PtNi5 in No. 187, -0.75% biaxial strain in the (0001) plane by MEAM (force field) → energy difference ΔE with respect to the unstrained lattice 1.792 meV/atom, mean biaxial stress (tension positive) -3.298 GPa
KRbSrCd2S4 in No. 8 by SG4 → formation energy per atom -1.1 eV atom⁻¹
MgCdSn2P4 in No. 82 by DFT (LDA) → electron effective mass m* 0.09 m_e
Co2CuSn in No. 123 by DFT (r2SCAN) (remark: doubtful: it relaxed to a cell whose proportions differ from the given one's by over 8%) → DOS within ~0.4 eV of E_F 0.630 states/eV per atom, spin polarisation near the Fermi level -44.93 %, ω_max(Γ) of the simulation cell 260.9 cm-1, largest local magnetic moment (spin contribution) 1.655 μB
Ba3SrCaO5 in Cm by DFT (r2SCAN) → calculated bandgap energy 2.8 eV
TaS2 in Cm by DFT (LDA) → calculated bandgap energy 0.0 eV
Ba2SrO3 in No. 71, +1.5% uniaxial strain along [010] by DFT (r2SCAN) → static k value 72
KGaSSe in No. 160 by rev-vdW-DF2 → calculated E_g^dir 1.325 eV
AgHS in No. 39 by PBEsol+D3(BJ) (remark: doubtful: it relaxed to a cell whose proportions differ from the given one's by over 8%) → lowest Γ-point phonon frequency excluding acoustic modes (imaginary reported as negative) 46.41 cm-1
Hf2SSe3 in No. 2, on the lattice of Ti2SSe3 by r2SCAN+rVV10 → lowest Γ-point phonon frequency excluding acoustic modes (imaginary reported as negative) 62.08 cm-1
SrZn2P2 in No. 164, at 6 GPa by vdW-DF-C09 → mean atomic volume 19 Å^3/atom
Ca3SbIBr2 in No. 123 by SevenNet-0 (machine-learned potential) → isotropic shear modulus μ (Hill approximation) 13.01 GPa, Young's modulus (Voigt–Reuss–Hill average) 34.47 GPa, elastic tensor component C11 70.08 GPa, elastic tensor component C12 11.29 GPa, elastic tensor component C13 13.72 GPa, elastic tensor component C33 77.69 GPa
ScCu2GaO4 in No. 164, at 4 GPa by DFT (r2SCAN) (remark: without LO-TO splitting) → ω_max(Γ) 778 cm-1
Au2CuSbS4 in No. 121 by DFT (PBEsol) → incompressibility 78 GPa
Ba2Ca6Zn3Ag in I4mm by PET-OMAD-S (machine-learned potential) → mean atomic volume 32 Å^3/atom
Nb2NiAl8 in No. 123 by DFT (PBEsol) → mean atomic volume 15 Å^3/atom
Ta3Mo5 in No. 38 by DFT (PBEsol) → mean atomic volume 16 Å^3/atom
CuAl5 in No. 123 by hybrid DFT (HSE06) (remark: doubtful) → DOS within ~0.2 eV of E_F 0.312 states/eV per atom
In4PBiSb2 in Amm2 by r2SCAN+SOC → calculated bandgap energy 0.0 eV
La4Pt2Cu5Ag in No. 42 by DFT (PBEsol) (remark: doubtful: the cell and its end members may not have kept one structure) → ΔH_mix relative to La2PtCu3 (Pmm2) and La2PtAg3 (Pmm2) 2.742 meV/atom
Al2InGa2As5 in No. 8, -2.4% biaxial strain in the (010) plane by DFT (r2SCAN) → energy difference ΔE with respect to the unstrained lattice 13.30 meV/atom, mean biaxial stress (tension positive) -3.793 GPa
copper selenophosphate (Cu3PSe4) in No. 121 by LDA+U (remark: doubtful) → electron effective mass m* 0.10 m_e
Sr3PdAs4 in No. 71, -1.2% biaxial strain in the (001) plane by hybrid DFT (HSE06) → energy difference ΔE with respect to the unstrained lattice 2.467 meV/atom, mean biaxial stress (tension positive) -1.210 GPa
LaYCo in Immm, -0.8% uniaxial strain along [100] by DFT (r2SCAN) → longest center-to-vertex distance in the La coordination polyhedron 2.600 angstrom, mean transverse strain ε_trans 0.203 %